crystal	system	method	remark	stacking energy relative to AbA BcB [meV per unit cell]	interlayer separation measured between the facing planes of atoms [angstrom]
bilayer of H-WSTe (Te-W-S from the bottom) on H-WSTe (S-W-Te from the bottom) in AbA AbA stacking	sites lettered from the bottom, anions in capitals	r2SCAN+rVV10	not checked against measurements	61.89	4.269
a bilayer of H-MoSeTe (Te-Mo-Se from the bottom) on H-MoSeTe (Se-Mo-Te from the bottom) in AbA AbA stacking	sites lettered from the bottom, anions in capitals	r2SCAN+rVV10	not checked against measurements	68.89	4.286